First-principles data

With r²SCAN, we obtain for the (112) Mg4YBa3 surface [P4/mmm, no. 123] a surface energy γ of 0.6 J m⁻².

Calculations on the (010) InCo2Y2 surface [Cmmm, no. 65] with r²SCAN (remark: on the Y side of (010), next to Y) yield a r2SCAN H2(g) dissociative chemisorption barrier of 0.01 eV.

Calculations on WLa7Rb24Sb16O48 [Cm, no. 8] with HSE06 yield a theoretical bandgap energy of 1.5 eV.

Calculations on the (301) TlBe2Hf2 surface [P4/mbm, no. 127] with r²SCAN yield an electron work function of 3.9 eV.

With r2SCAN+rVV10, we obtain for hR24-WB3 [R-3m, no. 166] an atomic volume of 9 Å³/atom.

Calculations on chalcopyrite InCuTe2 with TASK yield a theoretical smallest vertical gap minus fundamental gap at the TASK level of 0.00 eV.

Calculations on GaZn2AgSe4 [I-42m, no. 121] with r²SCAN yield a r2SCAN electronic dielectric constant of 7.05.

Calculations on Cu16GaB15Se32 [I-4] with r2SCANh yield an atomic volume of 17 Å³/atom.